First-principles data

Within r2SCAN+rVV10, Ag3SbSe2S2 (space group C2) is found to have a rms displacement at 298 K (Se, a) of 0.147 Å, a rms displacement at 298 K (Se, b) of 0.145 Å, a rms displacement at 298 K (Se, c) of 0.136 Å, a rms displacement at 298 K (S, a) of 0.136 Å, a rms displacement at 298 K (S, b) of 0.134 Å and a rms displacement at 298 K (S, c) of 0.129 Å.
Within r2SCAN + spin-orbit coupling, CrVSe3 (space group P21/m) is found to have a magnetic anisotropy constant of 0.32 MJ/m³ and a magnetic anisotropy energy of 0.10 meV per magnetic atom.
LaPd2Au (space group R-3m) was studied in r²SCAN, where its field gradient Vzz (Au) equals 28.7 ×10²¹ V/m², its field gradient's asymmetry (Au) equals 0.00, its quadrupole coupling size (Au) equals 380 MHz and its highest NQR line (Au) equals 190 MHz.
La on Ca's site in Ca2PdO4 (space group Pbam) (in equilibrium with the phases into which the crystal would decompose) was studied in r2SCAN with HSE06 band edges (remark: further charges may be stable), where its formation energy with Fermi level at valence band top (charge +1) equals -0.65 eV.
Within r²SCAN, GeSi2O6 (space group C2/c) (at 300 K) is found to have a frequency below which heat is carried in 100 nm grains (50%) of 107 cm-1 and a frequency below which heat is carried in 100 nm grains (90%) of 301 cm-1.
Within r2SCAN with HSE06 band edges, a lanthanum-for-barium substitution in Ba4Nb2O9 (space group P63/m) (site 2b at 0 0 0, in the growth that favours it most) is found to have a formation energy with Fermi level in mid gap of -0.72 eV.
The 193Ir Mössbauer spectrum of Ba3Gd2IrO9 (space group P-3m1) was studied in r²SCAN, where its quadrupole splitting (Ir) equals 0.23 mm/s, its field gradient Vzz (Ir) equals 1.52 ×10²¹ V/m² and its field gradient's asymmetry (Ir) equals 0.00.
Within r²SCAN, Hf2FeCoIr2In2 (space group P-4m2) is found to have a states at Fermi level with spin-orbit coupling of 0.31 per eV per atom.
Mg6Pd5Pt (space group Cmmm) was studied in r²SCAN, where its field gradient Vzz (Pt) equals -5.96 ×10²¹ V/m² and its field gradient's asymmetry (Pt) equals 0.11.
Within r²SCAN, CaY2S4 (space group Pnma) is found to have a hole polaron mass of 1.4 m_e.
Within r2SCAN + spin-orbit coupling, Co2PdPt9 (space group P4/mmm) is found to have a magnetic anisotropy constant of 0.75 MJ/m³, a magnetic anisotropy energy of 0.41 meV per magnetic atom, a magnetic anisotropy field of 4.2 T, a magnetic hardness parameter of 2.15 and a bound on the energy product of 41 kJ/m³.
DyPdIn (space group P-62m) was studied in r²SCAN, where its lowest plasmon equals 12.18 eV and its width of hyperbolic range equals 0.00 eV.
Within r2SCAN+rVV10, Ba14Cu2In4N7 (space group P2/m) is found to have a mean Bader basin volume (Ba) of 31.0 Å³, a mean Bader basin volume (Cu) of 20.4 Å³, a mean Bader basin volume (In) of 44.4 Å³ and a mean Bader basin volume (N) of 18.8 Å³.
Within r2SCAN+rVV10, the cubic Cs2PtCl6 (100)/trigonal GeO2 (10-11) interface is found to have a work of separation of 0.13 J/m², a shortest distance across of 3.03 Å and an interface dipole of -0.07 eV.
Within r²SCAN, low-cristobalite AlPO4 (space group C2221) (remark: signs depend on the cell's orientation) is found to have a second-harmonic coefficient (d14) of 0.11 pm/V.
Within r²SCAN, the 197Au Mössbauer spectrum of Pd3Au3Al2 (space group P-62m) is found to have a quadrupole splitting (Au) of -0.92 mm/s, a field gradient Vzz (Au) of -8.52 ×10²¹ V/m² and a field gradient's asymmetry (Au) of 0.36.
Pb2V2O5(SeO3)2 (space group P-1) (on the r2SCAN structure) was studied in G0W0@HSE06, where its computed band gap equals 4.32 eV. In experiments on Pb2V2O5(SeO3)2 (triclinic), the band gap is 2.39 eV.
ErIrGa (space group Pnma) was studied in r²SCAN, where its field gradient Vzz (Ir) equals 26.3 ×10²¹ V/m², its field gradient's asymmetry (Ir) equals 0.17, its quadrupole coupling size (Ir) equals 520 MHz and its highest NQR line (Ir) equals 261 MHz.
Within r²SCAN, GaIrO4 (space group P21/c) is found to have a states at Fermi level with spin-orbit coupling of 0.12 per eV per atom.
Al on Sn's site in NaSn2(PO4)3 (space group R-3c) (in the growth that favours it most) was studied in r2SCAN with HSE06 band edges (remark: further charges may be stable), where its formation energy with Fermi level in mid gap equals 0.46 eV.
Within r²SCAN, yttrium orthoaluminate (space group Pmc21) (remark: signs depend on the cell's orientation) is found to have an ions' part of the Pockels coefficient (r42) of 0.32 pm/V.
A fluorine vacancy in CdPdF6 (space group R-3) was studied in DD-RSH-CAM, where its transition level above valence band (0/-1) equals 5.48 eV and its transition level below conduction band (0/-1) equals 1.79 eV.
Y3Fe7Al2 (space group R-3m) was studied in r2SCAN + spin-orbit coupling, where its magnetic anisotropy constant equals -0.23 MJ/m³ and its magnetic anisotropy energy equals -0.040 meV per magnetic atom.
A neutral germanium vacancy in C38-type manganese aluminum germanide (Ge-rich) was studied in r²SCAN, where its unrelaxed formation energy equals 2.30 eV.